First-principles data

According to r2SCAN+U+rVV10, F6MnZr [C2/m, No. 12] has a nearest neighbours (Zr–F) of 2.01 Å and a nearest neighbours (Mn–F) of 2.06 Å.
At the r2SCAN meta-GGA level, Zn8GaAl6 [P-3] shows a nearest neighbours (Zn–Al) of 2.56 Å, a nearest neighbours (Zn–Zn) of 2.56 Å and a nearest neighbours (Ga–Al) of 2.94 Å.
At the r2SCAN meta-GGA level, Sr8Rh3NbO16 [I-42m] shows a nearest neighbours (Nb–O) of 1.93 Å, a nearest neighbours (Rh–O) of 1.97 Å and a nearest neighbours (Sr–O) of 2.43 Å.
According to r2SCAN meta-GGA, IrPtZr6 [I4/mmm, No. 139] has a nearest neighbours (Zr–Ir) of 2.86 Å, a nearest neighbours (Zr–Pt) of 2.86 Å and a nearest neighbours (Zr–Zr) of 3.12 Å.
According to r2SCAN meta-GGA, PbInO(AsO4) [C2/c] has a nearest neighbours (As–O) of 1.69 Å, a nearest neighbours (In–O) of 2.01 Å and a nearest neighbours (Pb–O) of 2.24 Å.
According to r2SCAN+U, Rb2KMnO4 [Imm2] has a nearest neighbours (Mn–O) of 1.69 Å, a nearest neighbours (K–O) of 2.47 Å and a nearest neighbours (Rb–O) of 2.73 Å.
At the r2SCAN meta-GGA level, SrEuCl2F2 [P4mm] shows a nearest neighbours (Sr–F) of 2.49 Å, a nearest neighbours (Eu–F) of 2.50 Å and a nearest neighbours (Eu–Cl) of 3.07 Å.
According to r2SCAN meta-GGA, F5LiRbSc [C2/c, No. 15] has a nearest neighbours (Li–F) of 1.91 Å, a nearest neighbours (Sc–F) of 2.02 Å and a nearest neighbours (Rb–F) of 2.72 Å.
At the r2SCAN meta-GGA level, CdF6GaRb [Imma, No. 74] shows a nearest neighbours (Ga–F) of 1.87 Å, a nearest neighbours (Cd–F) of 2.15 Å and a nearest neighbours (Rb–F) of 2.97 Å.
According to r2SCAN+U, NiO6Sm2Sn [P2_1/c, No. 14] has a nearest neighbours (Sn–O) of 2.06 Å, a nearest neighbours (Ni–O) of 2.09 Å and a nearest neighbours (Sm–O) of 2.30 Å.
According to r2SCAN meta-GGA, AlCaH6Na [F-43m, No. 216] has a nearest neighbours (Al–H) of 1.72 Å, a nearest neighbours (Ca–H) of 2.53 Å and a nearest neighbours (Na–H) of 2.53 Å.
At the r2SCAN+U level, LiNpSn2Cl8 [P-1] shows a nearest neighbours (Li–Cl) of 2.46 Å, a nearest neighbours (Sn–Cl) of 2.57 Å and a nearest neighbours (Np–Cl) of 2.75 Å.
According to r2SCAN meta-GGA, LaPPd2Si [I4mm, No. 107] has a nearest neighbours (Si–P) of 2.31 Å, a nearest neighbours (Pd–Si) of 2.46 Å and a nearest neighbours (La–P) of 3.17 Å.
At the r2SCAN meta-GGA level, CoNi5Pd2 [Immm, No. 71] shows a nearest neighbours (Co–Ni) of 2.43 Å, a nearest neighbours (Ni–Ni) of 2.44 Å and a nearest neighbours (Pd–Pd) of 2.57 Å.
At the r2SCAN+rVV10 level, Ba2TeSe3 [Immm] shows a nearest neighbours (Te–Se) of 2.69 Å and a nearest neighbours (Ba–Se) of 3.21 Å.
At the r2SCAN meta-GGA level, N8Sr4Th3U [R-3m, No. 166] shows a nearest neighbours (U–N) of 2.36 Å, a nearest neighbours (Th–N) of 2.47 Å and a nearest neighbours (Sr–N) of 2.74 Å.